Simulation summary

With r2SCAN meta-GGA, we obtain for the (100) facet of orthorhombic V5Sn (#65) (4.3 Å film) a mean nearest-neighbor separation of 2.482 Å, a film thickness (nucleus to nucleus) of 2.956 Å and a separation of the closest pair of atoms of 2.399 Å.
With rMS-RPBEl, we obtain for the F(O) defect in cubic CaRh3O4 (#223) (1 in 16) a D(E) averaged from about 0.4 eV below to about 0.4 eV above EF of 0.755 states/eV per atom.
With sX-LDA, we obtain for the (110) facet of orthorhombic CdHg2Se2Te (#36) (13.2 Å film) (remark: doubtful: it includes the strain energy of another functional's geometry) a surface energy σ of 0.28 J m-2.
Calculations on Mg2AgGaSe3S (Cm) with HSE06 hybrid DFT yield a V/N of 24.7 Å3/atom.
With r²SCAN-L, we obtain for a neutral F vacancy (site 2 of 3) in K3Ni2F7 (I4/mmm) (24-atom cell) (remark: not the ground state; doubtful) a calculated largest Eg near the Fermi energy of 0.310 eV.
Calculations on AlFeNi2C (P4/mmm) with SevenNet-l3i5 (machine-learned potential) yield a B0 of 224 GPa.
Calculations on the neutral Va(I) defect in trigonal ZrVI6 (#162) (24-atom cell) with PBEsol+SOC (remark: not the ground state) yield a net μ_spin per cell of 7.998 μ_B, a maximum spin magnetic moment on a single atom of 2.475 μ_B and a maximum absolute site-resolved orbital moment m_orb of 0.047 μ_B.
With r2SCAN meta-GGA, we obtain for orthorhombic HfIrAl2 (#63) an a-axis length of 4.139 Å, a lattice parameter b of 9.583 Å and a unit-cell edge length c of 6.767 Å.